## amorphous HfO2 with 6.7 F per nm², intact adsorbed HCl, coverage 0.84 per nm²
r2SCAN on r2SCAN+rVV10 geometries results
remark: one small patch, and a learned potential made the glass; the surface is metastable, as it has a lower form; at best metastable, as a reacted form is lower
change in the vacuum energy level from the adsorbate-free to the adsorbate-covered surface: -0.30 eV

## chlorinated α-Al2O3(0001), with 5.1 terminal Cl and 5.1 bridging OH per nm², adsorbed product of the step O-H* + SiH3(NiPr2) → O-SiH3* + HNiPr2, coverage 0.73 per nm²
r2SCAN on r2SCAN+rVV10 geometries results
remark: the product may have lower forms
change in the vacuum energy level from the adsorbate-free to the adsorbate-covered surface: 0.02 eV